DFT results

α-quartz SiO2 (No. 154), complex of a substitutional C impurity at the O site and interstitial Li (C(O)–Li(i)), N↑ − N↓ equivalent to 2 μB at q = +1 and 1 μB at q = 0, higher-lying local minimum at q = +1 / HSE06 (remark: the pair isn't bound at some charges) / mass-weighted displacement ΔQ between the charge states (+1/0): 1.95 amu^½ Å / largest displacement of an atom between the charge states (+1/0): 0.21 Å
zinc-blende ZnSe (No. 216), complex of a substitutional Al impurity at the Zn site and a substitutional Li impurity at the Zn site (Al(Zn)–Li(Zn)), charge 0, atom: Se with 1 Al at 2.37 Å, 2 Zn at 2.46 Å and 1 Li at 2.51 Å, 2.4 Å from the defect / r2SCAN / Bader charge of Se (ground state): -1.16 e / change in the Bader charge of Se (from the perfect crystal): -0.36 e
EtOH adsorbed on Si(100)-(2×1), with one Br on each dimer atom, intact molecule, surface coverage 0.85 nm^-2 / ωB97M-V//r2SCAN+rVV10 (remark: not checked against measurements) / adsorption energy (negative if bound): -0.30 eV
rhodium (111) surface, bare before adsorption, with 8.0 × 10¹⁴ O atoms/cm² adsorbed, 0.75 nm² supercell / rev-vdW-DF2//r2SCAN+rVV10 (remark: r2SCAN+rVV10 missed its lab check on level shifts; r2SCAN+rVV10's magnetism here may be an artefact) / work function: 6.32 eV / change in work function from the unmodified surface: 0.88 eV
isolated TiO2(101) slab of 6 cation layers cleaved from bulk anatase (I41/amd), 2×1 cell, bare, 1 Ca on Ti sites and 1 O vacancy per 39 Å² cell, dopants in the middle layers / r2SCAN+rVV10 (remark: not checked against measurements) / mean effective coordination number of Ca: 5.7 / mean bond length of Ca: 2.242 Å / mean Bader charge of Ca: 1.57 e / shortest distance from Ca to O vacancy: 4.00 Å / mean change in the bond vectors far from the dopants: 0.03 Å
reaction HCOOH* → CHOH* + O* on Ru(0001) precovered with 1.3 DMBD per nm², 1.59 nm² cell, dmbd: 2,3-dimethylbutadiene / harmonic transition-state theory on r2SCAN+rVV10//rev-vdW-DF2 (remark: the same calculation in rev-vdW-DF2 missed its lab check on clean surfaces' barriers) / log10 of the forward rate constant in s⁻¹ (200 °C): 5.8 / log10 of the forward rate constant in s⁻¹ (300 °C): 6.9 / log10 of the forward rate constant in s⁻¹ (400 °C): 7.7
Pd2Si (No. 189), interstitial Be diffusion / r2SCAN (remark: not checked against measurements) / migration barrier (in all three dimensions): 1.67 eV / solution energy at the highest saddle (against bulk Be): 1.55 eV
AlN(0001) with 75% of the surface Al atoms terminated by OH and 25% by H2O, after adsorption of 2.0 HCl/nm², 1.00 nm² supercell / r2SCAN+rVV10 (remark: a rebuilt layer, which a real surface needn't reach; the polar slab has an unscreened field; the starting surface has a lower form) / highest occupied level of the slab's upper half (relative to vacuum): -7.47 eV / lowest unoccupied level of the slab's upper half (relative to vacuum): -2.89 eV
RuSi (Pm-3m), free-standing 1.86 nm thick (110) film, 9 atomic layers / PBEsol on rescaled r2SCAN geometries (remark: this method missed its lab check on elements' work functions) / work function: 5.03 eV
unpassivated (110) face of rutile-structured SnO2, ordered monolayer of the carboxylic acid C5H10O2 (R-COOH → RCOO* + H*, R = butyl, H* on a surface anion), packing density 4.66 molecules/nm², 2 per supercell / rev-vdW-DF2 (remark: not checked against measurements; sensitive to the slab's thickness; not every molecule is bonded to the surface; protons moved, so the layer isn't quite the equation's product) / reaction energy per molecule (from the uncoated surface and the gas, negative if favourable): -2.08 eV / reaction energy per area (from the uncoated surface and the gas, negative if favourable): -9.7 eV/nm²
the reaction Al(C2H5)(Cp)* → Al(C2H5)* + (Cp)* on Al-terminated NiAl(100) / harmonic transition-state theory on RPBE//rev-vdW-DF2 / log10 of the backward rate constant in s⁻¹ (300 °C, per site at unit coverages): -1.5
InGaZnO4 in the amorphous phase, O atom (bonded to 1 In, 1 Ga and 1 Zn; 3.30 Å from the defect) at an O vacancy (charge +2; the missing O was bonded to 1 In, 1 Ga and 2 Zn; nearest metals Zn at 2.2 Å, Zn at 2.4 Å, Ga at 2.5 Å, In at 2.6 Å and Ga at 3.5 Å) / LAK on r2SCAN geometries (remark: such values missed their lab check; a learned potential made the glass; the sign means little, as η is near 1) / quadrupole coupling C_Q of ¹⁷O: 4.73 MHz